Computed values

We ran HSE06 on magnesium incorporated on the silicon sublattice neighboring silicon on the carbon site (Mg_Si–Si_C) in 4H-CSi (in its lowest form at each charge) (remark: not checked against measurements) and found that its change in formation energy at a hydrostatic volume change of -1.5% (charge 0) is 388 meV, its change in formation energy at a hydrostatic volume change of +1.5% (charge 0) is -386 meV, its change in formation energy at +2% biaxial strain in the (001) plane (charge 0) is -1410 meV, its change in formation energy at -1% strain under uniaxial stress along [100] in the most favourable orientation (charge 0) is 282 meV and its change in formation energy at +1% strain under uniaxial stress along [100] in the most favourable orientation (charge 0) is -287 meV.
When Be on Al's site next to Mg on Al's site in wurtzite AlN [P63mc] (in its lowest form at each charge) is calculated with HSE06 (remark: the pair may not be bound; not checked against measurements), the change in formation energy at a hydrostatic volume change of -1.5% (charge -2, Fermi level at the valence band top) is 25 meV, the change in formation energy at a hydrostatic volume change of +1.5% (charge -2, Fermi level at the valence band top) is -34 meV, the change in formation energy at -2% biaxial strain in the (001) plane (charge -2, Fermi level at the valence band top) is 434 meV, the change in formation energy at +2% biaxial strain in the (001) plane (charge -2, Fermi level at the valence band top) is -524 meV, the change in formation energy at -1% strain under uniaxial stress along [100] in the most favourable orientation (charge -2, Fermi level at the valence band top) is 87 meV and the change in formation energy at +1% strain under uniaxial stress along [100] in the most favourable orientation (charge -2, Fermi level at the valence band top) is -97 meV.
When substitutional nitrogen neighboring substitutional selenium (N_Si–Se_Si) in diamond cubic Si (in its lowest form at each charge) is calculated with HSE06, the change in formation energy at a hydrostatic volume change of -1.5% (charge +1, Fermi level at the valence band top) is -156 meV, the change in formation energy at a hydrostatic volume change of +1.5% (charge +1, Fermi level at the valence band top) is 147 meV, the change in formation energy at -2% biaxial strain in the (001) plane in the most favourable orientation (charge +1, Fermi level at the valence band top) is -195 meV, the change in formation energy at +2% biaxial strain in the (001) plane in the most favourable orientation (charge +1, Fermi level at the valence band top) is 390 meV, the change in formation energy at -1% strain under uniaxial stress along [110] in the most favourable orientation (charge +1, Fermi level at the valence band top) is -74 meV and the change in formation energy at +1% strain under uniaxial stress along [110] in the most favourable orientation (charge +1, Fermi level at the valence band top) is 9 meV.
When Mg on Al's site next to interstitial Cu in α-Al2O3 [R-3c] (in its lowest form at each charge) is calculated with HSE06 (remark: the supercell may bias an open shell's anisotropy; not checked against measurements), the change in formation energy at a hydrostatic volume change of -1.5% (charge +1, Fermi level at the valence band top) is 334 meV, the change in formation energy at a hydrostatic volume change of +1.5% (charge +1, Fermi level at the valence band top) is -326 meV, the change in formation energy at -2% biaxial strain in the (001) plane (charge +1, Fermi level at the valence band top) is 436 meV, the change in formation energy at +2% biaxial strain in the (001) plane (charge +1, Fermi level at the valence band top) is -176 meV, the change in formation energy at -1% strain under uniaxial stress along [100] in the most favourable orientation (charge +1, Fermi level at the valence band top) is 54 meV and the change in formation energy at +1% strain under uniaxial stress along [100] in the most favourable orientation (charge +1, Fermi level at the valence band top) is -65 meV.
When lutetium incorporated on the hafnium sublattice neighboring niobium incorporated on the hafnium sublattice (Lu_Hf–Nb_Hf) in monoclinic HfO₂ [P2₁/c] (in its lowest form at each charge) is calculated with HSE06 (remark: the supercell may bias an open shell's anisotropy; not checked against measurements), the change in formation energy at a hydrostatic volume change of -1.5% (charge -1, Fermi level at the valence band top) is 78 meV, the change in formation energy at a hydrostatic volume change of +1.5% (charge -1, Fermi level at the valence band top) is -65 meV, the change in formation energy at -2% biaxial strain in the (001) plane (charge -1, Fermi level at the valence band top) is 199 meV, the change in formation energy at +2% biaxial strain in the (001) plane (charge -1, Fermi level at the valence band top) is -176 meV, the change in formation energy at -1% strain under uniaxial stress along [100] (charge -1, Fermi level at the valence band top) is 61 meV and the change in formation energy at +1% strain under uniaxial stress along [100] (charge -1, Fermi level at the valence band top) is -62 meV.
When Ag on Zn's site next to a vacancy of S in zinc-blende ZnS [F-43m] (in its lowest form at each charge) is calculated with HSE06 (remark: not checked against measurements), the change in formation energy at a hydrostatic volume change of -1.5% (charge +1, Fermi level at the valence band top) is 152 meV, the change in formation energy at a hydrostatic volume change of +1.5% (charge +1, Fermi level at the valence band top) is -155 meV, the change in formation energy at -2% biaxial strain in the (001) plane in the most favourable orientation (charge +1, Fermi level at the valence band top) is 197 meV, the change in formation energy at +2% biaxial strain in the (001) plane in the most favourable orientation (charge +1, Fermi level at the valence band top) is -98 meV, the change in formation energy at -1% strain under uniaxial stress along [110] in the most favourable orientation (charge +1, Fermi level at the valence band top) is 66 meV and the change in formation energy at +1% strain under uniaxial stress along [110] in the most favourable orientation (charge +1, Fermi level at the valence band top) is -36 meV.
When Ag on In's site in bixbyite In2O3 [Ia-3] (in its lowest form at each charge) is calculated with HSE06 (remark: the supercell may bias an open shell's anisotropy; not checked against measurements), the change in formation energy at a hydrostatic volume change of -1.5% (charge +1, Fermi level at the valence band top) is -36 meV, the change in formation energy at a hydrostatic volume change of +1.5% (charge +1, Fermi level at the valence band top) is 33 meV, the change in formation energy at -2% biaxial strain in the (001) plane in the most favourable orientation (charge +1, Fermi level at the valence band top) is -55 meV, the change in formation energy at +2% biaxial strain in the (001) plane in the most favourable orientation (charge +1, Fermi level at the valence band top) is 5 meV, the change in formation energy at -1% strain under uniaxial stress along [110] in the most favourable orientation (charge +1, Fermi level at the valence band top) is -39 meV and the change in formation energy at +1% strain under uniaxial stress along [110] in the most favourable orientation (charge +1, Fermi level at the valence band top) is -14 meV.
When iron incorporated on the gallium sublattice neighboring lithium incorporated on the gallium sublattice (Fe_Ga–Li_Ga) in monoclinic Ga₂O₃ (in its lowest form at each charge) is calculated with HSE06 (remark: the supercell may bias an open shell's anisotropy; not checked against measurements), the change in formation energy at a hydrostatic volume change of -1.5% (charge -1, Fermi level at the valence band top) is -3 meV, the change in formation energy at a hydrostatic volume change of +1.5% (charge -1, Fermi level at the valence band top) is -8 meV, the change in formation energy at -2% biaxial strain in the (001) plane (charge -1, Fermi level at the valence band top) is -70 meV, the change in formation energy at +2% biaxial strain in the (001) plane (charge -1, Fermi level at the valence band top) is -88 meV, the change in formation energy at -1% strain under uniaxial stress along [100] (charge -1, Fermi level at the valence band top) is 4 meV and the change in formation energy at +1% strain under uniaxial stress along [100] (charge -1, Fermi level at the valence band top) is -15 meV.
When substitutional sulfur (S_Ge) in Ge-I (in its lowest form at each charge) is calculated with HSE06, the change in formation energy at a hydrostatic volume change of -1.5% (charge +2, Fermi level at the valence band top) is 25 meV, the change in formation energy at a hydrostatic volume change of +1.5% (charge +2, Fermi level at the valence band top) is -26 meV, the change in formation energy at -2% biaxial strain in the (001) plane in the most favourable orientation (charge +2, Fermi level at the valence band top) is 230 meV, the change in formation energy at +2% biaxial strain in the (001) plane in the most favourable orientation (charge +2, Fermi level at the valence band top) is 296 meV, the change in formation energy at -1% strain under uniaxial stress along [110] in the most favourable orientation (charge +2, Fermi level at the valence band top) is 145 meV and the change in formation energy at +1% strain under uniaxial stress along [110] in the most favourable orientation (charge +2, Fermi level at the valence band top) is 74 meV.
When nitrogen incorporated on the oxygen sublattice neighboring titanium incorporated on the zirconium sublattice (N_O–Ti_Zr) in baddeleyite (O₂Zr) (in its lowest form at each charge) is calculated with HSE06 (remark: not checked against measurements), the change in formation energy at a hydrostatic volume change of -1.5% (charge -1, Fermi level at the valence band top) is -59 meV, the change in formation energy at a hydrostatic volume change of +1.5% (charge -1, Fermi level at the valence band top) is 76 meV, the change in formation energy at -2% biaxial strain in the (001) plane (charge -1, Fermi level at the valence band top) is -95 meV, the change in formation energy at +2% biaxial strain in the (001) plane (charge -1, Fermi level at the valence band top) is 122 meV, the change in formation energy at -1% strain under uniaxial stress along [100] (charge -1, Fermi level at the valence band top) is 13 meV and the change in formation energy at +1% strain under uniaxial stress along [100] (charge -1, Fermi level at the valence band top) is -8 meV.
When C on O's site next to Sn on Si's site in alpha-quartz SiO2 [P3221] (in its lowest form at each charge) is calculated with HSE06 (remark: the spin is unsure; not checked against measurements), the change in formation energy at a hydrostatic volume change of -1.5% (charge 0) is 70 meV, the change in formation energy at a hydrostatic volume change of +1.5% (charge 0) is -63 meV, the change in formation energy at -2% biaxial strain in the (001) plane (charge 0) is 162 meV, the change in formation energy at +2% biaxial strain in the (001) plane (charge 0) is -135 meV, the change in formation energy at -1% strain under uniaxial stress along [100] in the most favourable orientation (charge 0) is 4 meV and the change in formation energy at +1% strain under uniaxial stress along [100] in the most favourable orientation (charge 0) is -86 meV.
When a zinc monovacancy (V_Zn) in zinc telluride ZnTe [F4̄3m] (in its lowest form at each charge) is calculated with HSE06 (remark: the spin is unsure; not checked against measurements), the change in formation energy at a hydrostatic volume change of -1.5% (charge 0) is -3 meV, the change in formation energy at a hydrostatic volume change of +1.5% (charge 0) is -12 meV, the change in formation energy at -2% biaxial strain in the (001) plane in the most favourable orientation (charge 0) is -151 meV, the change in formation energy at +2% biaxial strain in the (001) plane in the most favourable orientation (charge 0) is -92 meV, the change in formation energy at -1% strain under uniaxial stress along [110] in the most favourable orientation (charge 0) is -60 meV and the change in formation energy at +1% strain under uniaxial stress along [110] in the most favourable orientation (charge 0) is -20 meV.